First-principles data

Q: What does r2SCAN meta-GGA give for TiNbAs [Pnma]?
A: The net magnetic moment μ is 0.00 Bohr magnetons per atom.

Task: estimate the r2SCAN+U result for MgMnO2 [I-42d].
Answer: net magnetic moment μ 0.00 Bohr magnetons per atom

Task: estimate the r2SCAN meta-GGA result for CuMgMo$_2$N$_3$ [P1].
Answer: net magnetic moment μ 0.00 Bohr magnetons per atom

Task: estimate the r2SCANh result for Be$_2$B$_2$O$_5$ [C2].
Answer: net magnetic moment μ 0.00 Bohr magnetons per atom

Q: What does r2SCAN meta-GGA give for Lu6Co19Ru4 [F-43m]?
A: The net magnetic moment μ is 1.19 Bohr magnetons per atom.

Q: What does r2SCAN meta-GGA give for Sr2AlSbO5 [Pbcm]?
A: The net magnetic moment μ is 0.00 Bohr magnetons per atom.

Task: estimate the r2SCAN+rVV10 result for 1T-CrS$_2$.
Answer: net magnetic moment μ 0.71 Bohr magnetons per atom

Task: estimate the r2SCAN meta-GGA result for Nb$_2$HgZn$_2$Al$_2$Si$_2$ [P$\bar{1}$].
Answer: net magnetic moment μ 0.00 Bohr magnetons per atom

Q: What does r2SCAN meta-GGA give for BaY$_2$Mg$_2$C$_3$ [P4/mmm] (remark: the magnetic order is undecided)?
A: The net magnetic moment μ is 0.02 Bohr magnetons per atom.

Q: What does r2SCAN+rVV10 give for CuNiFeS$_4$ [C2/m]?
A: The net magnetic moment μ is 0.01 Bohr magnetons per atom.

Task: estimate the r2SCAN+rVV10 result for AlZrMoS5 [Imm2].
Answer: net magnetic moment μ 0.00 Bohr magnetons per atom

Task: estimate the r2SCAN meta-GGA result for Ba2WO3N [Immm].
Answer: net magnetic moment μ 0.00 Bohr magnetons per atom

Task: estimate the r2SCAN+U result for InGaV$_2$O$_6$ [P2$_1$].
Answer: net magnetic moment μ 0.00 Bohr magnetons per atom

Q: What does r2SCAN meta-GGA give for ZnAlGeN$_3$ [R$\bar{3}$m]?
A: The net magnetic moment μ is 0.00 Bohr magnetons per atom.

Q: What does HSE06 hybrid DFT give for Ni2O(SO4) [I41/amd] (remark: the magnetic order is undecided)?
A: The net magnetic moment μ is 0.00 Bohr magnetons per atom.

Task: estimate the r2SCAN meta-GGA result for Li$_2$MgTi$_3$Sb$_2$Te$_3$ [R3m].
Answer: net magnetic moment μ 0.00 Bohr magnetons per atom